{"formula": "Cu1 Mg3 Rh1 Y3 Zn1", "sg": "P6̄2m", "xc": "GAM", "remark": "doubtful: it includes the strain energy of another functional's geometry", "ΔE relative to the P6̄ configuration [meV/atom]": 2.034}
{"formula": "Zr3PtNiAgAl3", "sg": "P-62c", "xc": "DFT-LDA", "remark": "doubtful: it includes the strain energy of another functional's geometry", "ΔE relative to the P6̄ configuration [meV/atom]": 5.886}
{"formula": "Al3 Ni1 Pd1 Pt1 Zr3", "sg": "P6̄2m", "xc": "TM", "remark": "doubtful: it includes the strain energy of another functional's geometry", "ΔE relative to the P6̄ configuration [meV/atom]": -2.104}
{"formula": "Al3 Co1 Ga1 Ru1 Sc3", "sg": "Pm", "case": "Pm-type order, 67% pairs of dissimilar atoms", "xc": "SCAN+rVV10", "remark": "doubtful: it includes the strain energy of another functional's geometry", "ΔE relative to the P6̄ configuration [meV/atom]": 28.94}